At the DFT (PBE) level, the (11-20) surface of CrNiTe2 in P-3m1 (4.0 Å film) (remark: doubtful) shows a work function Φ of 4.6 eV.
According to DFT (PBE), the (0001) surface of hcp Ag (film 9.6 angstroms in thickness) has a work function Φ of 4.5 eV. In experiments on Ag (phase not stated), the work function is 4.3 eV (vacuum work function).
According to DFT (PBEsol), the (11-20) surface of B2NP in R3m (13.0 Å film) has a work function Φ of 4.6 eV.
At the optB88-vdW level, a sheet of ZrTe2 in P-3m1 (3 layers) shows a work function Φ of 5.1 eV.
At the DFT (PBEsol) level, the (001) surface of MnP-type PdSi in Pnma, orthorhombic (film 12.2 angstroms in thickness) shows a work function Φ of 4.6 eV.
At the DFT-LDA level, a film, in (001) orientation, of CrB (~7 Å thick, outermost Cr replaced by V) shows a work function Φ of 4.6 eV.
At the HSE06 hybrid DFT level, the (110) surface of rock-salt SnSe in Fm3̄m, cubic (film 10.5 angstroms in thickness) shows a work function Φ of 4.3 eV. Experimentally, SnSe (Pnma) has a work function of 3.9 eV.
At the PBE+D3(BJ) level, a 2D slab of CdSnS₃ in R3m, rhombohedral (1 layer thick) (remark: doubtful) shows a work function Φ of 6.6 eV.
At the DFT (PBEsol) level, a film, in (010) orientation, of NiCu₅ (~11 Å thick, outermost Cu replaced by Au) shows a work function Φ of 5.2 eV.
According to DFT-LDA, the (0001) surface of LuAl3 in P63/mmc (9.2 Å film) has a work function Φ of 4.2 eV.
At the DFT (PBEsol) level, the (100) surface of TiGeSb in P4/nmm, tetragonal (film 7.4 angstroms in thickness) shows a work function Φ of 4.3 eV.
According to DFT (PBEsol), the (10-10) surface of Cr3NiSb4 in P-3m1 (3.4 Å film) has a work function Φ of 4.6 eV.